{"formula": "La2CoAlO6 (lanthanum cobalt aluminum oxide)", "sg": "R-3, no. 148", "xc": "HSE06", "remark": "doubtful: the cells may be in different spin or electronic states, so their differences needn't come from the stated change", "theoretical largest spacing between adjacent energy levels near the Fermi level [eV]": 3.945}